crystal, system, functional, remark, "log10 of the surface reaction rate constant relative to the adsorbed state, k in s⁻¹, T = 250 °C"
amorphous HfO2 with 6.7 OH per nm², "reaction Hf(NMe2)4 → HfC8H24N4(H)* (in which the surface's O-H bond parts, with what it took from the surface in brackets; Hf(NMe2)4 = tetrakis(dimethylamido)hafnium) at a full inhibitor layer of (dimethylamino)dimethyl(3,3,3-trifluoropropyl)silane (bound by SiMe2(C2H4CF3)(NMe2) + H* → SiC5H10F3* + C2H7N; 1.7 per nm²), less one molecule per cell,, 1.19 nm² cell, gas at 10 Pa", transition-state theory on HSE06-D3(BJ)//r2SCAN+rVV10, not checked against measurements; one patch of a glass that a learned potential made; with estimated vibrations, 8.0